Simulation summary

Crystal; Case; Functional; Remark; Result
α-cristobalite SiO2(101) slab bearing 4.9 single silanols (≡Si-OH) per square nanometer of surface; "band of the C-C stretch of CH bonded to two C and Ru (mixed with the bend of CH bonded to two C and Ru; the higher in wavenumber of 2 such; 2 modes per cell) at the reacting site before the step O-Ru(C5H5)(CO)2* + H2O → O-Ru(OH)(CO)2* + CpH (earlier: RuCpEt(CO)2 binds at O-H and loses Et as C2H6), 1.6 nm² per periodic cell"; r2SCAN+rVV10; not checked against measurements; per-cell infrared absorption intensity for light polarized normal to the surface 0.5 km/mol
free-standing (010) slab of polar orthorhombic (Pca21) HfO2 with 6 cation layers; biaxially strained by -1.5%, bare surfaces, polar axis [001]; PBEsol on r2SCAN+rVV10 geometries; "not checked against measurements; it may have no barrier to the lower form; only metastable"; "surface formation energy (mean of both faces, relative to the equally strained crystal) 2.05 J/m^2; total energy minus that of the strain-free bulk P21/c structure 625.7 meV per cation; absolute vacuum-level difference between the two surfaces 0.00 eV"
F interstitial in amorphous In2O3; site where it relaxes to a fluoride ion in the -1 charge state, d(F–In) = 2.30, 2.33, 2.35 Å, E_F = E_C, μ_F = ½E(F2); HSE06; "a learned potential made the glass; not checked against measurements; one site in one model"; E_form, charge state -1 -2.58 eV
bare Ge(100) in the p(2×2) buckled-dimer reconstruction; "I atom (bonded to Hf, and to Ge of the surface; I-Hf 2.75 Å, I-surface Ge 2.90 Å) of intact adsorbed HfI4, θ = 0.78 nm⁻²"; HSE06 ΔSCF on r2SCAN+rVV10 geometries; its lab check passed, but had no case like this; I 3d5/2 BE (vs. E_vac of the adsorbate-free surface, one-point calibration to experiment) 625.34 eV
O-covered Mo(110) (0.50 ML, threefold sites, 2×1); "N atom (bonded to 2 C and Zr, and to Mo of the surface; one of 3 alike) of intact adsorbed ZrCp(NMe2)3, θ = 0.89 nm⁻²"; RPBE ΔSCF on r2SCAN+rVV10 geometries; "not checked against measurements; at best metastable, as a reacted form is lower"; core-level N 1s binding-energy shift (relative to N bonded to 2 C and Zr in gaseous ZrCp(NMe2)3, a mean over 3 such atoms, after adding the adsorbate-free surface's work function) 0.10 eV
amorphous In-Ga-Zn-O (In:Ga:Zn = 1:3:2); In atom (bonded to 6 O at 2.08 to 2.42 Å), defect-free, melt-quenched sample 8; r2SCAN with semicore states; "such values missed their lab check, which had only other elements; a learned potential made the glass"; C_Q(¹¹⁵In) -123 MHz
AlN; aluminum-site magnesium next to aluminum-site gallium (Mg_Al–Ga_Al), charge 0, spin 1/2, about Cs symmetry, nucleus: N with 3 Al at 1.84 to 1.88 Å and 1 Mg at 1.99 Å, 3.31 Å from the atom with the most spin, mean of 2 alike; HSE06; -; "smallest-magnitude principal value of the ¹⁴N hyperfine tensor -0.59 MHz; intermediate-magnitude principal value of the ¹⁴N hyperfine tensor -0.60 MHz; A(¹⁴N) principal value (largest in magnitude) 6.24 MHz; core-polarization contribution to the ¹⁴N isotropic hyperfine coupling constant -2.19 MHz"